First-principles data

gaseous Cr(CO)4(PMe3)⁻, doublet, anion of: tetracarbonyl(trimethylphosphine)chromium
functional: ωB97X-D3(BJ)
shortest Cr-C distance (center to ligand): 1.800 Å
longest Cr-C distance (center to ligand): 1.860 Å
Cr-P distance: 2.256 Å
smallest C-Cr-C angle: 91 degrees
largest C-Cr-C angle: 155 degrees
smallest C-Cr-P angle: 87 degrees